RbSrCl3 [Pnma, orthorhombic], (001) facet, 7.6 Å thick film
functional: r2SCAN
electron affinity: 1.68 eV

Na2MgSnSe4 [I-4, tetragonal], (100) facet, 17.2 Å thick film
functional: HISS
electron affinity: 3.89 eV

KFeAgF6 [C2], (100) surface, 5.9 Å film
functional: HSE12
electron affinity: 5.67 eV

GaF3 (gallium fluoride), (10-10) thin film, thickness of about 7 Å, with substitution of the outermost F by Cl
functional: HSE06
electron affinity: 3.99 eV